Computed values

Formula, Symmetry, System, Functional, Remark, Quadrupolar coupling constant of ⁹¹Zr [MHz], Spin density integrated over the atom's Voronoi cell [electrons]
monoclinic ZrO₂, #14, "Ca-for-Zr substitution adjacent to a Si-for-Zr substitution, charge -1, spin 1/2, about C1 symmetry, nucleus: Zr with 7 O at 2.07 to 2.26 Å, 2.26 Å from the atom with the most spin", PBEsol on HSE06 geometries, this charge is never the stable one, -35.5, -0.012